Task: estimate the PBEsol at r2SCAN's lattice result for Nb on Hf's site next to interstitial N in monoclinic HfO2 (P21/c) (charge 0, at a 3-fold site of O, C1 symmetry) (remark: the structure may be metastable in r2SCAN).
Answer: N–O bond length at the defect 1.453 Å

Q: What does r2SCAN meta-GGA give for an interstitial N atom in β-Ga2O3 (Cs-symmetric center with net charge -1 at a 3-coordinated oxygen position)?
A: The N–O bond length at the defect is 1.431 Å and the total spin moment m_spin is 0 μ_B.

Q: What does r2SCAN+rVV10 give for an N atom (bonded to O, and to 3 Mo of the surface) of intact adsorbed NO on Mo(110) surface with a 1/2 ML (2×1) oxygen overlayer in threefold sites (coverage 0.89 × 10¹⁴ cm⁻²) (remark: a bond of the surface opens)?
A: The bond distance R(N–O) is 1.36 Å, the shortest N–Mo_surf bond distance is 2.00 Å, the longest N–Mo bond length to the surface is 2.14 Å and the vertical distance above the highest heavy atom of the adsorbate-free surface is 0.1 Å.

Q: What does RPBE at r2SCAN's lattice give for substitutional F on the O site complexed with substitutional N on the O site in HfZrO4 (Pc) (polar o-phase, alternating Hf/Zr (001) layers, q = +2, 3-coordinate O site, defect point group C1) (remark: the structure may be metastable in r2SCAN)?
A: The N–O bond length at the defect is 1.556 Å and the mean F–Hf distance (defect F to 2 Hf neighbours) is 2.194 Å.

Q: What does r2SCAN+rVV10 give for an N atom (bonded to O of the surface) of reacted NF3 (split into NO (with O from the slab, with no bond to the surface) and 3 × F (on Al)) on non-crystalline Al2O3 carrying 7.2 fluorine atoms per nm² of surface (coverage 0.90 × 10¹⁴ cm⁻²) (remark: one small patch, and a learned potential made the glass; the surface is metastable, as it has a lower form; other products may be lower)?
A: The nitrogen–oxygen bond distance to the surface is 1.08 Å and the vertical distance above the highest heavy atom of the adsorbate-free surface is 1.0 Å.

Q: What does RPBE at r2SCAN's lattice give for interstitial N in bixbyite In2O3 (Ia-3) (charge 0, C1 symmetry)?
A: The N–O bond length at the defect is 1.357 Å.

Task: estimate the PBEsol at r2SCAN's lattice result for an interstitial N atom in m-ZrO2 (net charge -1, oxygen site of coordination number 3, defect symmetry C1) (remark: the structure may be metastable in r2SCAN).
Answer: N–O bond length at the defect 1.474 Å

Task: estimate the r2SCAN+rVV10 result for an N atom (bonded to O and N, and to Si of the surface) of intact adsorbed N2O on bare (100)-oriented silicon surface with asymmetric dimers in a primitive (2×2) pattern (coverage 0.85 × 10¹⁴ cm⁻²) (remark: at best metastable, as a reacted form is lower).
Answer: bond distance R(N–O) 1.22 Å, interatomic distance between bonded N atoms 1.30 Å, nitrogen–silicon bond distance to the surface 1.94 Å and vertical distance above the highest heavy atom of the adsorbate-free surface 1.3 Å

Task: estimate the HSE06 at r2SCAN's lattice result for an interstitial N atom in InGaZnO4 (P2/m) (row-type Ga/Zn arrangement, net charge 0, symmetry strictly C1 but almost Cs).
Answer: N–O bond length at the defect 1.332 Å